Calculated properties

formula & space group & system & theory & result \\
\hline
ordered Cs$_{2}$Tl$_{2}$Te$_{2}$Se$_{0.5}$S$_{0.5}$ & P-1 & -0.75% biaxial strain in the (001) plane & PET-OMat-S+D3(BJ) (machine-learned potential) & elastic strain energy 0.195 meV per atom; average of the two in-plane principal stresses (tension taken as positive) -0.096 GPa \\
CH$_{3}$N$_{3}$O$_{2}$S & P-1 & +3% uniaxial strain along [001] & rVV10 & elastic strain energy 0.221 meV per atom; σ$_{uniaxial}$ (tensile > 0) 0.191 GPa \\
gray arsenic & R-3m & +2.4% biaxial strain in the (0001) plane, other dimensions held & r²SCAN+D3(BJ) & elastic strain energy 13.92 meV per atom; average of the two in-plane principal stresses (tension taken as positive) 4.149 GPa \\
RhBiSe & P213 & +1% biaxial strain in the (111) plane & DFT-r2SCAN & elastic strain energy 2.395 meV per atom; average of the two in-plane principal stresses (tension taken as positive) 1.860 GPa \\
Mo2ReS4Se2 & Cm, monoclinic & biaxially strained by +1.5% in the (001) plane & r²SCAN+D3(BJ) & elastic strain energy 1.334 meV per atom; average of the two in-plane principal stresses (tension taken as positive) 0.976 GPa \\
BiNS2F6 & Cmmm & +0.75% shear strain between [100] and [010] & rev-vdW-DF2 & elastic strain energy 0.004 meV per atom; shearing stress (τ) 0.012 GPa \\
ordered GeS$_{0.5}$Te$_{0.5}$ & R3m & -0.75% biaxial strain in the (0001) plane & optB88-vdW & elastic strain energy 0.776 meV per atom; average of the two in-plane principal stresses (tension taken as positive) -0.643 GPa \\
PdPt2NiGe2 & P3m1 & +3% uniaxial strain along [1-100] & MACE-MPA-0 (machine-learned potential) & elastic strain energy 3.844 meV per atom; σ$_{uniaxial}$ (tensile > 0) 2.592 GPa \\